DFT results

## Au7In3Sn2Bi3 in P3m1, -1.5% biaxial strain in the (0001) plane
DFT (PBE) results
volume per atom: 25.3 Å^3/atom

## Al5InAs6 in No. 157
DFT (r2SCAN) results
formation energy per atom: -0.58 eV/atom